First-principles data

formula, symmetry, functional, remark, result
SnGe₂Se₃, P2₁/m, r2SCAN+SOC, -, r2SCAN gap with the coupling 0.25 eV
Ce₄CBr₂Cl₃, C2/m, HSE06 hybrid DFT, -, sizes of the largest moments within atomic spheres (Ce) 1.02 μB
Sc₂CoCuSn₂, P3m1, r2SCAN meta-GGA, -, formation energy -0.50 eV/atom
HfTiCu₂Ge₄, P4mm, r2SCAN meta-GGA, -, formation energy -0.37 eV/atom
Cs₂TlAsCl₆, P2₁/c, r2SCAN+rVV10, -, nearest neighbours (As–Cl) 2.49 Å; nearest neighbours (Tl–Cl) 2.97 Å; nearest neighbours (Cs–Cl) 3.63 Å
Li8SnO6, R-3, r2SCAN shifted to the HSE06 gap, -, refractive index at 589 nm (across c) 1.72; refractive index at 589 nm (along c) 1.75
CeCr(PO₄)₂, P-3, r2SCAN+U, -, bulk modulus 70 GPa
Y₂FePdC, P4/mmm, r2SCAN meta-GGA, "metallic, and in good metals electrons carry most of the heat", bulk over shear modulus 1.99; longitudinal sound speed 5.27 km/s; transverse sound speed 2.89 km/s; mean sound speed 3.23 km/s; Debye temperature 365 K; minimum lattice thermal conductivity 0.89 W/(m K)
NaSi₂N₃, Cmc2₁, r2SCAN meta-GGA, -, shear modulus 125 GPa; Young's modulus 311 GPa; Poisson ratio 0.24; density 3.18 g/cm³; hydrostatic bulk modulus 199 GPa; universal anisotropy index 0.29
NaBiTe₂, R-3m, r2SCAN+rVV10, -, hole mass (in the ab plane) 0.55 m_e; hole mass (along c) 1.5 m_e
MnV₂O₄, I4₁/a, r2SCAN+U, -, gap slope with pressure -6.5 meV/GPa; computed gap slope with log volume 1.13 eV; computed least direct gap slope with log volume 1.47 eV; log moment slope with log volume 0.21; hydrostatic bulk modulus 175 GPa
Ba₂(C₂O₄)₂·7H₂O, C2/c, r2SCAN+rVV10, -, shear modulus 13.2 GPa; Young's modulus 35.7 GPa; Poisson ratio 0.36; density 2.81 g/cm³; hydrostatic bulk modulus 37.8 GPa; universal anisotropy index 0.88
Y2AuSb4, P-4m2, r2SCAN+rVV10, -, formation energy -0.81 eV/atom
Ba2SnO2Se2, I4/mmm, r2SCAN meta-GGA, -, volume 22.6 Å³/atom
La₂Pd₄Ge₃Sb, P-4m2, r2SCAN meta-GGA, -, mean Bader basin volume (La) 22.1 Å³; mean Bader basin volume (Pd) 20.5 Å³; mean Bader basin volume (Ge) 18.4 Å³; mean Bader basin volume (Sb) 22.6 Å³
YPuO₄, P4/mmm, r2SCAN meta-GGA, -, "sizes of spin moments (with spin-orbit coupling, Pu) 2.75 μB; net spin moment (with spin-orbit coupling) 2.86 μB per formula unit"
C₁₉H₁₅NO₂, P-1, r2SCAN+rVV10, -, electron mass (at 8° from [1−11]) 3.1 m_e; electron mass (at 4° from [1−1−1]) 4.8 m_e; electron mass (at 5° from [110]) 7.1 m_e
Ca₂BiCrO₆, P2₁/m, r2SCAN+U, -, distance to the next valence band of its spin 0.01 eV
TlFeVS₃, P2₁/m, r2SCAN meta-GGA, -, "electrons per atom (filled shells, Tl 6s) 1.9; band centre from the valence band top (filled shells, Tl 6s) -5.02 eV; electrons per atom (filled shells, Tl 6p) 0.9; electrons per atom (filled shells, Fe 3d) 6.4; band centre from the valence band top (filled shells, Fe 3d) -3.67 eV; electrons per atom (filled shells, V 3d) 3.7"
CdAlCrO4, P4122, r2SCAN+U, -, formation energy -2.46 eV/atom
SrPdSb, P-6m2, r2SCAN+rVV10, -, states at the Fermi level per eV per atom of its element (Sr 4d) 0.29; states at the Fermi level per eV per atom of its element (Pd 4d) 0.35; states at the Fermi level per eV per atom of its element (Sb 5s) 0.020; states at the Fermi level per eV per atom of its element (Sb 5p) 0.73
Ca2YPtO6, P21/c, r2SCAN meta-GGA, -, plasma frequency 0.96 eV; rms Fermi velocity 0.99 ×10⁵ m/s; resistivity times mean free path 60.3 ×10⁻¹⁶ Ω m²; lowest plasma frequency 0.84 eV; highest plasma frequency 1.04 eV; resistivity times mean free path along best axis 52.4 ×10⁻¹⁶ Ω m²
LaRhF₆, R-3, r2SCAN meta-GGA, -, mean Bader basin volume (La) 19.4 Å³; mean Bader basin volume (Rh) 11.9 Å³; mean Bader basin volume (F) 15.4 Å³
La₅Ru₃Zn₂, I2₁3, r2SCAN meta-GGA, -, states at the Fermi level per eV per atom of its element (La 5d) 0.42; states at the Fermi level per eV per atom of its element (La 4f) 0.052; states at the Fermi level per eV per atom of its element (Ru 4d) 0.30; states at the Fermi level per eV per atom of its element (Zn 3d) 0.007